Simulation summary

At the rev-vdW-DF2 with HSE06 band edges level, the Zn_Ta defect in Aurivillius-phase SrBi₂Ta₂O₉ (#36) (Δμi = 0 for all elements, relative to the elemental phases) (remark: not checked against measurements) shows a defect formation enthalpy with the Fermi energy at midgap of 7.98 eV and a favoured charge state with the Fermi energy at the middle of the band gap of -3 e.
At the rev-vdW-DF2 with HSE06 band edges level, the La_Ge defect in rhombohedral GeTe (Δμi = 0 for all elements, relative to the elemental phases) (remark: not checked against measurements) shows a defect formation enthalpy with the Fermi energy at midgap of -2.43 eV and a favoured charge state with the Fermi energy at the middle of the band gap of 1 e.
According to HSE06, the Ag_Al defect in B3 AlAs (Δμi = 0 for all elements, relative to the elemental phases) (remark: not checked against measurements) has a defect formation enthalpy with the Fermi energy at midgap of 3.00 eV, a favoured charge state with the Fermi energy at the middle of the band gap of -1 e, a defect formation energy ΔHD,q (q = 0, EF = EV) of 3.29 eV, a defect formation energy ΔHD,q (q = -1, EF = EV) of 4.05 eV and a defect formation energy ΔHD,q (q = -2, EF = EV) of 5.15 eV.
According to rev-vdW-DF2 with HSE06 band edges, the Ta_In defect in ordered In₀.₇₅Al₀.₂₅As (#215) (ordered structure, atoms exchanged with the bulk elements) (remark: not checked against measurements) has a defect formation enthalpy with the Fermi energy at midgap of 1.67 eV and a favoured charge state with the Fermi energy at the middle of the band gap of 2 e.
According to rev-vdW-DF2 with HSE06 band edges, the Al_B defect in hexagonal BN (Δμi = 0 for all elements, relative to the elemental phases) (remark: not converged with the cell's size; not checked against measurements) has a defect formation enthalpy with the Fermi energy at midgap of 2.53 eV and a favoured charge state with the Fermi energy at the middle of the band gap of 0.00 e.
According to r²SCAN+rVV10 with HSE06 band edges, N on S's site in 2H-MoS2 (P63/mmc) (with the pure elements as reservoirs) (remark: not checked against measurements) has a defect formation enthalpy with the Fermi energy at midgap of 1.55 eV and a favoured charge state with the Fermi energy at the middle of the band gap of -1 e.
At the rev-vdW-DF2 with HSE06 band edges level, interstitial As in CaF2 (Fm-3m) (with the pure elements as reservoirs) (remark: a lower state may be missing; not checked against measurements) shows a defect formation enthalpy with the Fermi energy at midgap of 5.64 eV and a favoured charge state with the Fermi energy at the middle of the band gap of 1 e.
According to rev-vdW-DF2 with HSE06 band edges, the La_B defect in cubic BAs (Δμi = 0 for all elements, relative to the elemental phases) (remark: not converged with the cell's size; not checked against measurements) has a defect formation enthalpy with the Fermi energy at midgap of 5.06 eV and a favoured charge state with the Fermi energy at the middle of the band gap of 0.00 e.
According to rev-vdW-DF2 with HSE06 band edges, the Mo_Sc defect in ordered Sc₀.₁₂₅Al₀.₈₇₅N (#8) (ordered structure, atoms exchanged with the bulk elements) (remark: not checked against measurements) has a defect formation enthalpy with the Fermi energy at midgap of 4.37 eV and a favoured charge state with the Fermi energy at the middle of the band gap of 1 e.
According to rev-vdW-DF2 with HSE06 band edges, the Naᵢ defect in zinc-blende GaSb (#216) (Δμi = 0 for all elements, relative to the elemental phases) (remark: an unsure finite-size correction; a lower state may be missing; not checked against measurements) has a defect formation enthalpy with the Fermi energy at midgap of 0.28 eV and a favoured charge state with the Fermi energy at the middle of the band gap of 1 e.
At the HSE06 level, the Hf_Mo defect in 2H-MoSe₂ (Δμi = 0 for all elements, relative to the elemental phases) (remark: a hybrid suits this metal reservoir poorly; not checked against measurements) shows a defect formation enthalpy with the Fermi energy at midgap of -1.12 eV, a favoured charge state with the Fermi energy at the middle of the band gap of -1 e, a defect formation energy ΔHD,q (q = -1, EF = EV) of -0.41 eV and a defect formation energy ΔHD,q (q = -2, EF = EV) of 0.32 eV.
According to rev-vdW-DF2 with HSE06 band edges, the Ruᵢ defect in monoclinic As₂Se₃ (Δμi = 0 for all elements, relative to the elemental phases) (remark: a lower state may be missing; not checked against measurements) has a defect formation enthalpy with the Fermi energy at midgap of 1.03 eV and a favoured charge state with the Fermi energy at the middle of the band gap of 1 e.
According to HSE06, the Cᵢ defect in CuAu-ordered Ga₀.₅Al₀.₅As (ordered structure, atoms exchanged with the bulk elements) (remark: a lower state may be missing; not checked against measurements) has a defect formation enthalpy with the Fermi energy at midgap of 4.61 eV, a favoured charge state with the Fermi energy at the middle of the band gap of 0.00 e, a defect formation energy ΔHD,q (q = +1, EF = EV) of 4.18 eV, a defect formation energy ΔHD,q (q = 0, EF = EV) of 4.61 eV, a defect formation energy ΔHD,q (q = -1, EF = EV) of 5.84 eV and a defect formation energy ΔHD,q (q = -2, EF = EV) of 7.29 eV.
At the rev-vdW-DF2 with HSE06 band edges level, the P_Cd defect in greenockite (CdS) (Δμi = 0 for all elements, relative to the elemental phases) (remark: not checked against measurements) shows a defect formation enthalpy with the Fermi energy at midgap of 2.44 eV and a favoured charge state with the Fermi energy at the middle of the band gap of 1 e.
According to r²SCAN with HSE06 band edges, the H_O defect in zircon (ZrSiO₄) (Δμi = 0 for all elements, relative to the elemental phases) (remark: not checked against measurements) has a defect formation enthalpy with the Fermi energy at midgap of 4.58 eV and a favoured charge state with the Fermi energy at the middle of the band gap of 1 e.
According to r²SCAN with HSE06 band edges, the W_Ta defect in B-Ta₂O₅ (Δμi = 0 for all elements, relative to the elemental phases) (remark: not checked against measurements) has a defect formation enthalpy with the Fermi energy at midgap of 2.22 eV and a favoured charge state with the Fermi energy at the middle of the band gap of 1 e.